Formula & Case & Theory & Remark & Result \\
\hline
corundum (aluminium oxide) & Tc$_{Al}$ center, net spin 3 μB at charge +1 and 2 μB at charge 0 & DFT-HSE06 & - & mass-weighted displacement ΔQ between the charge states (+1/0) 0.92 amu^½ Å; largest displacement of an atom between the charge states (+1/0) 0.08 Å \\
a-In-Zn-O (cation ratio In:Zn = 2:1) & O atom (of a hydroxyl; neighbours Zn at 1.96 Å (which has 4 O), In at 2.18 Å (6 O); H at 0.979 Å; 0.98 Å from the defect) at interstitial H (charge +1; as a hydroxyl; nearest metals Zn at 2.4 Å, Zn at 2.5 Å, In at 2.6 Å, Zn at 2.6 Å and Zn at 3.0 Å) & HSE06 ΔSCF on r2SCAN geometries & a learned potential made the glass; without the cell's charged background, about 0.2 eV higher per unit of positive charge & core-level O 1s binding-energy shift (relative to its element's mean in the defect-free film) 1.48 eV \\
amorphous phase of In-Ga-Zn-O with 1:2:1 cation stoichiometry & O atom (bonded to 2 In and 2 Zn; 2.87 Å from the defect) at an O vacancy holding two H (charge 0; as two H on metals; the missing O was bonded to 2 Ga and 1 Zn; nearest metals Zn at 1.7 Å, Ga at 1.9 Å, Ga at 2.1 Å, Ga at 3.1 Å and Zn at 3.3 Å) & DFT-r2SCAN & such values missed their lab check; a learned potential made the glass & quadrupole coupling C_Q of ¹⁷O 4.11 MHz; field-gradient asymmetry η 0.43 \\
reaction Co(iPr-dad)2* → Co(CH3CH(CH3)NCHCNCH(CH3)CH3)(iPr-dad)* + H* on Co/Si-terminated CoSi(100) precovered with 14.1 Si per nm² & 1.56 nm² cell, iPr-dad: 1,4-diisopropyl-1,4-diazabutadiene & harmonic transition-state theory on RPBE//rev-vdW-DF2 & the surface itself rearranges; may be too fast, as any rise to the separated fragments isn't counted & log10 of the reaction probability per collision from the gas (300 °C) -18.4 \\
amorphous In-Ga oxide (In:Ga = 1:5) & In atom (bonded to 5 O; to 6 O without the defect; 3.62 Å from the defect) at an O vacancy holding one H (charge -1; as H on metal; the missing O was bonded to 1 In and 2 Ga; nearest metals Ga at 1.3 Å, Ga at 2.0 Å, In at 2.2 Å, Ga at 3.5 Å and Ga at 3.6 Å) & LAK on r2SCAN geometries & such values missed their lab check, which had only other elements; a learned potential made the glass; metals trap two of the electrons, and in HSE06 such forms are almost never as stable as charge +1 & quadrupole coupling C_Q of ¹¹⁵In -223 MHz \\
H-passivated diamond(111), one H on each top C atom & etch step (*C)3CH + HF(g) → (*C)3CF + H2(g) (HF replacing H), 0.88 nm² cell & HSE06-D3(BJ)//r2SCAN+rVV10 & r2SCAN+rVV10 missed its lab check on barriers & activation barrier (from the adsorbed state) 3.84 eV; transition-state energy (relative to the separated reactants) 3.74 eV; reverse barrier (from the adsorbed products) 2.98 eV; overall barrier (largest rise from any state to a later one, desorption included) 3.84 eV \\
β-Si3N4(0001) with 6.0 NH2 and 6.0 NH per nm² & reaction Si-N-H* + Ti(NMe2)4 → Si-N-Ti(NMe2)3* + HNMe2 (next cycle's ligand exchange; following N-H* + SiCl4 → N-SiCl3* + HCl and then N-SiCl3* + NH3 → N-SiCl2(NH2)* + HCl and then N-SiCl2(NH2)* + NH3 → N-SiCl(NH2)2* + HCl and then N-SiCl(NH2)2* + NH3 → N-Si(NH2)3* + HCl; the grafted Si is bonded to one NH of the surface), 1.50 nm² cell & rev-vdW-DF2//r2SCAN+rVV10 & not checked against measurements & adsorption energy before reaction (negative if bound) -0.62 eV; reaction energy (from the separated reactants to the separated products) -0.43 eV; reaction energy (from the separated reactants to the adsorbed products, before desorption) -0.24 eV \\
a-Ga-Zn-O (cation ratio Ga:Zn = 1:1) & O atom (bonded to 1 Ga and 3 Zn; 2.77 Å from the defect) at interstitial H (charge -1; as H on metal; nearest metals Zn at 1.7 Å, Zn at 1.8 Å, Zn at 2.3 Å, Zn at 2.4 Å and Zn at 2.7 Å) & LAK on r2SCAN geometries & such values missed their lab check; a learned potential made the glass; usually not the lowest form at this charge; includes a lasting rearrangement of the glass & quadrupole coupling C_Q of ¹⁷O 3.34 MHz \\
O vacancy with 2 N in place of 2 O beside it near the interface of monoclinic HfO2(001) on amorphous SiO2 & 0.2 Å into the monoclinic HfO2 from interface 1 & HISS & one site in one model; the defect moves or rebonds away from this site; includes a wider rearrangement of the stack; the same calculation in HSE06 missed its lab check & transition level above valence band of monoclinic HfO2 (0/-2) 5.50 eV \\
Al$_{2}$O$_{3}$/Al$_{0.25}$Ga$_{0.75}$N(0001) interface & Ga dangling bond (backed by three N) with added F (charge 0; 0.2 Å into the Al0.25Ga0.75N from the interface at the Ga face (0001) of Al0.25Ga0.75N; nearest its centre are F at 0.9 Å, Ga at 0.9 Å and N at 2.2 Å) in a stack & PBEsol on HSE06 geometries & atoms' shifts narrowly missed their lab check; one small model of the interface; the glass has partly ordered & initial-state Ga 2p binding-energy shift caused by the defect (one atom 0.9 Å from the defect's centre) 0.34 eV; initial-state N 1s binding-energy shift caused by the defect (one atom 2.2 Å from the defect's centre) 0.11 eV; initial-state N 1s binding-energy shift caused by the defect (one atom 2.3 Å from the defect's centre) 0.24 eV; initial-state N 1s binding-energy shift caused by the defect (one atom 2.4 Å from the defect's centre) 0.31 eV; initial-state Al 2p binding-energy shift caused by the defect (one atom 2.7 Å from the defect's centre) -0.02 eV; initial-state O 1s binding-energy shift caused by the defect (one atom 2.9 Å from the defect's centre) -0.23 eV \\
Ru(acac)2(CO)2 adsorbed on Ru(10-15) precovered with 5.9 CO per nm² & 1.69 nm² cell, acac: acetylacetonate & rev-vdW-DF2 & this method missed its lab check on clean surfaces & adsorption energy (negative if bound) -2.85 eV \\
the gas-phase dissociation Fe(CO)4(PMe3) → Fe(CO)3(PMe3) + CO & - & PBE0-D3(BJ)//ωB97X-D3(BJ) & not checked against measurements; the double hybrid and the other functionals disagree; a ground state's spin is unsure & bond dissociation energy at 0 K 1.79 eV \\